* FeEu₃O (space group Pm-3m, No. 221): PBE mean atomic volume 24.1 Å³/atom
* In₂Mn₃Re₃C₂ (space group P-4m2, No. 115), -4.5% biaxial strain in the (001) plane: PBEsol (remark: not the ground state) mean atomic volume 12.2 Å³/atom
* AlTlAs₂ (space group P4/mmm, No. 123), at 3 GPa: revPBE mean atomic volume 22.4 Å³/atom
* ZnCaNI (space group R3m, No. 160): PET-OMat-S (machine-learned potential) mean atomic volume 19.8 Å³/atom